Simulation summary

Compound, Symmetry, Functional, Result
Cr2TiO4, I41/amd, DFT-r2SCAN, average spin moment per Cr atom including induced moments 3.87 μ_B
silver scandium fluoride (Ag2ScF6), "Pnnm, orthorhombic", DFT-r2SCAN, average spin moment per Ag atom including induced moments 0.50 μ_B
Ti3MnNi2Al3, P-62m, DFT-r2SCAN, average spin moment per Ti atom including induced moments 0.31 μ_B; average spin moment per Mn atom including induced moments 0.26 μ_B
Mg4W2O9, C2/c, r2SCAN+U, average spin moment per W atom including induced moments 1 μ_B
barium gadolinium molybdenum oxide (Ba2GdMoO6), "C2/m, monoclinic", r2SCAN+U, average spin moment per Gd atom including induced moments 7 μ_B; average spin moment per Mo atom including induced moments 1 μ_B
barium yttrium rhodium oxide (Ba3YRh2O9), "P-3m1, trigonal", DFT-r2SCAN, average spin moment per Rh atom including induced moments 1.49 μ_B
NiCu, I41/amd, DFT-r2SCAN, average spin moment per Ni atom including induced moments 0.50 μ_B
CrAsTe, "Pca21, orthorhombic", DFT-r2SCAN, average spin moment per Cr atom including induced moments 3 μ_B